Calculated properties

Compound & System & Theory & Remark & Peak total electron-impact ionization cross section [Å²] & Electron energy at the peak of the ionization cross section [eV] \\
\hline
gaseous PtBr2 & name: platinum dibromide & binary-encounter-Bethe (BEB) theory on Hartree-Fock orbitals with an ωB97M-V threshold & not checked against measurements; Hartree-Fock's electronic state may differ from DFT's & 12.5 & 68 \\